Calculated properties

As measured, ZrO2 (phase not stated) has an electron affinity of 2.4 eV. We ran LDA on a monoclinic zirconia(001) slab (10.4 Å thick layer) and found that its EA is 4.07 eV.